Simulation summary

Calculations on O2SnZn [P4mm] with optB88-vdW (remark: doubtful) yield an electron effective mass of 0.33 m_e.
Calculations on CdZnS2 [P-4m2] with GGA-PBEsol yield an electron effective mass of 0.15 m_e.
Calculations on cubic CaTiO3 [Pm-3m] with r²SCAN yield an electron effective mass of 0.60 m_e.
With r²SCAN, we obtain for GeHfO8Si2 [Pmmm] (external pressure of 20 GPa) an electron effective mass of 0.59 m_e.